Simulation summary

At the r2SCAN with half a core hole level, an O atom (of a hydroxyl; neighbours Ga at 1.93 Å (which has 4 O), Zn at 2.00 Å (4 O), Ga at 2.29 Å (5 O); H at 0.968 Å; 0.97 Å from the defect) at interstitial H (charge +1; as a hydroxyl; nearest metals Ga at 2.5 Å, Zn at 2.5 Å, Ga at 2.7 Å, Ga at 3.4 Å and In at 3.4 Å) in InGaZnO$_4$ quenched into the amorphous state at 270 K ps⁻¹ (convolved with a 1 eV broadening function, energies calibrated on the observed peak of ZnO) (remark: such values missed their lab check; a learned potential made the glass) shows an O K-edge XANES onset energy at σ = 0.25 Mb of 534.59 eV, a center of gravity of the O K-edge absorption from 528 to 548 eV of 540.33 eV, an O K-edge XAS peak position (1st of 3 peaks) of 538.4 eV, an O K-edge absorption peak energy (2nd of 3 peaks) of 541.8 eV and an O K-edge absorption peak energy (3rd of 3 peaks) of 547.0 eV. According to r2SCAN with half a core hole, an O atom (neighbours Ga at 2.09 Å (which has 5 O), In at 2.12 Å (5 O), In at 2.13 Å (6 O), In at 2.24 Å (6 O)) in amorphous phase of In-Ga-Zn-O with 3:2:1 cation stoichiometry (quenched, defect-free, sample ID 4, 1 eV broadening applied, energy calibrant: measured ZnO peak) (remark: such values missed their lab check; a learned potential made the glass) has an O K-edge XANES onset energy at σ = 0.25 Mb of 531.77 eV, a center of gravity of the O K-edge absorption from 528 to 548 eV of 538.67 eV, an O K-edge XAS peak position (1st of 2 peaks) of 533.7 eV and an O K-edge absorption peak energy (2nd of 2 peaks) of 539.6 eV. At the LAK with a full core hole on r2SCAN geometries level, a random O atom in amorphous In-Zn oxide (In:Zn = 1:2) (defect-free) (remark: such values missed their lab check; a learned potential made the glass) shows an O K-edge absorption onset averaged over the 6 sites bonded to 3 In and 1 Zn (0.25 Mb threshold, 1 eV broadening, calibrated to the measured ZnO peak) of 531.63 eV, an O K-edge absorption onset averaged over the 19 sites bonded to 1 In and 3 Zn (0.25 Mb threshold, 1 eV broadening, calibrated to the measured ZnO peak) of 531.85 eV, an arithmetic mean of the oxygen K-edge onsets of the 3 sites whose bonding environment is 4 Zn (defined at 0.25 Mb, 1 eV spectral broadening, energy axis calibrated with the measured ZnO peak) of 532.14 eV, a mean O K-edge centroid energy for 56 sites (528–548 eV window, 1 eV broadening, calibrated against the experimental ZnO peak) of 538.37 eV, a center of gravity of the O K-edge absorption spectrum between 528 and 548 eV (broadened by 1 eV, calibrated against the measured peak of ZnO, lowest of 56 sites) of 537.80 eV and an O K-edge XANES centroid energy (max. of 56 sites, range 528–548 eV, broadening 1 eV, calibrated to the expt. ZnO peak) of 538.81 eV. At the LAK with a full core hole on r2SCAN geometries level, an O atom (of a hydroxyl; neighbours In at 2.18 Å (which has 6 O), In at 2.19 Å (6 O); H at 0.970 Å; 0.97 Å from the defect) at interstitial H (charge +1; as a hydroxyl; nearest metals In at 2.7 Å, In at 2.8 Å, Zn at 2.9 Å, Zn at 2.9 Å and Ga at 3.1 Å) in amorphous phase of In-Ga-Zn-O with 1:1:2 cation stoichiometry (convolved with a 1 eV broadening function, energies calibrated on the observed peak of ZnO) (remark: such values missed their lab check; a learned potential made the glass) shows an O K-edge XANES onset energy at σ = 0.25 Mb of 532.87 eV, a center of gravity of the O K-edge absorption from 528 to 548 eV of 539.07 eV, an O K-edge XAS peak position (1st of 3 peaks) of 534.6 eV, an O K-edge absorption peak energy (2nd of 3 peaks) of 537.5 eV and an O K-edge absorption peak energy (3rd of 3 peaks) of 545.5 eV.